DFT results

YAG (yttrium aluminium garnet) (space group Ia-3d, cubic), Sc incorporated on the Al sublattice, at the 16a Wyckoff position, CN = 6 (O), d_avg = 1.92 Å, Δμi = 0 for all exchanged species, referenced to the pure elements; rev-vdW-DF2 with HSE06 band edges (remark: not checked against measurements); formation energy ΔEf with the Fermi level at the center of the bandgap -1.03 eV; stable charge state q at midgap EF 0.00 e
α-cristobalite SiO2(101) slab bearing 4.9 single silanols (≡Si-OH) per square nanometer of surface, band of the O-H stretch of OH bonded to Hf and Si (one mode per cell) at the reacting site after the step O-Hf(OMe)3* → O-HfH(OMe)2* + H2C=O (earlier: Hf(OMe)4 monomer binds at O-H and loses OMe as MeOH), 1.6 nm² supercell; r2SCAN+rVV10 (remark: not checked against measurements; the product may have lower forms); IIR per cell (E ⊥ surface) 6.6 km/mol
bare, unpassivated (001) surface of the monoclinic polymorph of HfO2, Cl atom (bonded to Ta; Cl-Ta 2.31 Å) of intact adsorbed TaCl5, coverage 0.95 × 10¹⁴ cm⁻²; PBEsol ΔSCF on r2SCAN+rVV10 geometries (remark: its lab check passed, but had no case like this; the surface is metastable, as it has a lower form; at best metastable, as a reacted form is lower); EB(Cl 2p3/2) (adsorbate-free surface E_vac = 0, calibrated to one experimental line) 204.49 eV
a single Pt adatom on Ta(100); r2SCAN+rVV10 (remark: this method missed its lab check on metal adatoms); energy of adsorption from the free atom (negative for stable adsorption) -7.949 eV